Task: estimate the HSE06 result for VNiO4 (space group C2/m, monoclinic) (remark: doubtful).
Answer: theoretical Eg 0.93 eV

Q: What does LDA give for a (010)-oriented In3ScY2Se6 surface (space group C2/m, monoclinic) (thickness t = 12.0 Å)?
A: The conduction band minimum below the vacuum level is 3.36 eV.

Task: estimate the rVV10 result for a nanosheet of Ga3In3SeTe5 (space group Cm, monoclinic) (1L nanosheet).
Answer: formation energy from the elements -0.24 eV per atom

Q: What does PBEsol give for IrCoRh2Mn2Si2 (space group P-4m2, tetragonal)?
A: The magnetization M is 1.23 μB per atom.

Task: estimate the GAM result for a neutral Si vacancy (V_{Si}) in AlSrSiN3 (space group P21, monoclinic) (pure-element reservoirs, 48-atom supercell) (remark: doubtful: it includes the strain energy of another functional's geometry).
Answer: E_f 9.45 eV

Q: What does r²SCAN+D3(BJ) give for SbH4Br (space group P4/nmm)?
A: The elastic stiffness coefficient c44 is 12.22 GPa and the Hill-averaged Poisson ratio is 0.284.

Task: estimate the r2SCAN result for SnAg3Se4 (space group Fmm2, orthorhombic).
Answer: DOS near EF (about ±0.4 eV) 0.528 states/eV per atom

Task: estimate the LDA result for neutral interstitial H (H_{i}) in CaH12O6Cl2 (space group P321, trigonal) (pure-element reservoirs, 42-atom supercell) (remark: doubtful: it includes the strain energy of another functional's geometry).
Answer: E_f 3.40 eV

Task: estimate the r2SCAN result for Bi5NbLa3 (space group P63/mcm, hexagonal).
Answer: DOS near EF (about ±0.4 eV) 0.617 states/eV per atom

Q: What does SevenNet-l3i5 (machine-learned potential) give for Ba3Be3AsP2H3 (space group R3)?
A: The V/N is 18.2 A^3/atom.

Q: What does HSE06+D3 give for a sheet of BSe (space group P-3m1) (2 layers) (remark: doubtful: the cell may not be fully relaxed)?
A: The theoretical Eg is 3.28 eV.

Q: What does LDA give for a (100)-oriented AgW surface (space group Cmme, orthorhombic) (thickness t = 9.4 Å) (remark: doubtful: it includes the strain energy of another functional's geometry)?
A: The surface energy per unit area is 2.29 J/m2.

Task: estimate the PBEsol result for the (001) surface of RuAsSe (space group P21/c) (11.3 Å film) (remark: doubtful).
Answer: vacuum work function 4.89 eV

Task: estimate the HSE06 result for Ni2Co2Hf4Si5Ge3 (space group Cm, monoclinic).
Answer: theoretical Eg 0.00 eV

Task: estimate the r2SCAN result for an In-for-Al substitution (In_{Al}) in AlCr4B6 MAB phase (1/4 substitution).
Answer: lattice parameter along the a axis 2.939 Å, b lattice parameter 21.51 Å, c-axis length 2.927 Å, average nearest-neighbor distance at the 2-coordinate dopant site 2.350 Å and change in average atomic volume 1.890 %

Q: What does PBEsol give for Ti2NbMo5 (space group I4/mmm)?
A: The DOS near EF (about ±0.4 eV) is 1.002 states/eV per atom and the mixing enthalpy with respect to Im-3m Ti3Mo5 and Im-3m Nb3Mo5 is -4.652 meV/atom.

Task: estimate the SOGGA result for the (101) surface of MgSc4Al5 (space group P4/mmm) (9.3 Å film) (remark: doubtful: it includes the strain energy of another functional's geometry).
Answer: surface energy per unit area 1.60 J/m2

Task: estimate the HSE06 result for a (010)-oriented Al2In3NP4 surface (space group Cm, monoclinic) (thickness t = 5.9 Å).
Answer: theoretical Eg 1.54 eV

Q: What does LDA give for a Pb-for-Ge substitution (Pb_{Ge}) in D019 Fe3Ge (16.7% Pb doping)?
A: The DOS near EF (about ±0.4 eV) is 0.773 states/eV per atom, the spin polarisation of the electronic states near the Fermi level is -31.96 %, the total spin moment per cell is 39.24 μ_B and the maximum site-projected spin moment is 2.265 μ_B.

Q: What does r2SCAN give for Ti3Hf4C3N4 (space group R3m, rhombohedral)?
A: The DOS near EF (about ±0.4 eV) is 0.301 states/eV per atom.

Task: estimate the HSE06 result for AlZnFe2 (space group I-4m2, tetragonal).
Answer: theoretical Eg 0.00 eV

Task: estimate the PET-OMat-S (machine-learned potential) result for neutral antisite Sn on the Bi sublattice (Sn_{Bi}) in BiSn4La3 (space group I4/mcm, tetragonal) (pure-element reservoirs, 32-atom supercell).
Answer: E_f 0.24 eV

Q: What does SG4 give for a (110)-oriented NH4At surface (space group P-43m, cubic) (thickness t = 12.3 Å)?
A: The conduction band minimum below the vacuum level is 2.45 eV.

Q: What does HSE06 give for a P-for-C substitution (P_{C}) in Y5C (space group R-3m, rhombohedral) (1/4 substitution)?
A: The DOS near EF (about ±0.4 eV) is 1.001 states/eV per atom.

Q: What does r2SCAN give for a neutral Ga vacancy (V_{Ga}) (site 2 of 3) in Al3Ga5AsSb7 (space group Pmm2, orthorhombic) (simulation box of 32 atoms)?
A: The mean radial shift ⟨Δr⟩ of the defect's first neighbours (negative if inward) is -0.190 Å and the maximum displacement of a host atom from its unrelaxed position is 0.216 Å.

Task: estimate the PBEsol result for Zn3La2Ca (space group P4/mmm, tetragonal).
Answer: DOS near EF (about ±0.4 eV) 0.825 states/eV per atom

Q: What does HSE06 give for AgPdPtB (space group R3m, rhombohedral)?
A: The DOS near EF (about ±0.4 eV) is 0.188 states/eV per atom.

Q: What does PET-OMat-S (machine-learned potential) give for Ag2Au6Ca3Sr (space group F222, orthorhombic)?
A: The formation energy from the elements is -0.63 eV per atom.

Q: What does optB88-vdW give for the (100) surface of BaRuZnP (space group P4/nmm) (7.9 Å film)?
A: The DOS near EF (about ±0.2 eV) is 0.589 states/eV per atom.

Q: What does PBEsol+DMFT give for AlFeCrHf (space group F-43m, cubic)?
A: The maximum long-time d-shell magnetic moment in the paramagnetic phase is 2.834 μ_B and the maximum instantaneous local moment of a d shell is 3.192 μ_B.

Task: estimate the r²SCAN+D3(BJ) result for a (10-10)-oriented PdRhAs surface (space group P-62m, hexagonal) (thickness t = 11.1 Å).
Answer: theoretical Eg 0.00 eV

Task: estimate the BEEF-vdW result for a (101)-oriented RhMo2V3 surface (space group P4/mmm, tetragonal) (thickness t = 8.6 Å).
Answer: DOS near EF (about ±0.2 eV) 1.055 states/eV per atom